DFT results

PBEsol run on SrCa2I6 (P-31m) finished: change of the gap with temperature near 300 K at a fixed lattice = -0.896 meV/K, electronic permittivity in PBEsol = 3.8, static permittivity in PBEsol = 7.9, mean energy of the polar phonons in PBEsol = 16 meV